Computed values

Formula, Space group, Case, Functional, Remark, Result
AgCrSe2, "R3m, No. 160", "silver-site rubidium (Rb_Ag), substitution level 1/7", DFT-PBEsol, -, total magnetization of the cell 21 Bohr magnetons; max. atomic spin moment ms 2.994 Bohr magnetons
InGaSSe, -, "neutral vacant selenium site (Va_Se) in a sheet, 36 atoms per supercell, pure elements as reference", optB86b-vdW, doubtful: it includes the strain energy of another functional's geometry, energy of formation 2.76 eV
SnSi3C4, P3m1, "(11-20) surface, 4.8 Å film", DFT-PBEsol, -, workfunction 5.04 eV
pyrite-type RuS2, "Pa-3, No. 205", "sulfur-site chlorine (Cl_S), substitution level 1/32", DFT-r2SCAN, -, cell parameter a 5.640 Å; average of the 4 shortest interatomic distances from the doping site 2.445 Å; volumetric strain based on volume per atom 0.400 %
TaGe2, P6222, "(0001) surface, 6.7 Å film", DFT-PBE, -, N(E) within ~0.2 eV of EF 0.933 states/eV per atom
FeB-type LaSi, "Pnma, No. 62", "neutral vacant silicon site (Va_Si), supercell of 32 atoms", BLYP, -, N(E) within ~0.4 eV of EF 0.879 states/eV per atom
fluorite-type CoSi2, Fm-3m, "(111) surface, 18.4 Å film", DFT-r2SCAN, doubtful: it includes the strain energy of another functional's geometry, surface energy 1.67 J/m2
Bi5SbSe6, "P3m1, No. 156", "bismuth-site lead (Pb_Bi) (site 3 of 5), substitution level 1/15", PBE+D3(BJ), -, cell parameter a 4.163 Å; lattice constant c 22.84 Å; average of the 6 shortest interatomic distances from the doping site 3.051 Å; volumetric strain based on volume per atom -0.181 %
TiGeAs2O, "P21, No. 4", -, DFT-PBE, -, conduction-band effective mass 0.97 m_e
CuPt-ordered InAlP2, -, "neutral vacant phosphorus site (Va_P) (next to 3 Al and 1 In), supercell of 28 atoms", DFT-PBEsol, -, mean radial displacement of the defect's first coordination shell (positive outward) -0.128 Å; largest displacement of a host atom 0.894 Å
Tl2O, "R-3m, No. 166", "nanosheet, 2L", SevenNet-l3i5+D3(BJ) (machine-learned potential), -, energy of cleavage 0.41 J/m2
L12 LiAl3, -, -, DFT-r2SCAN, -, cell volume per atom 16.0 Å^3/atom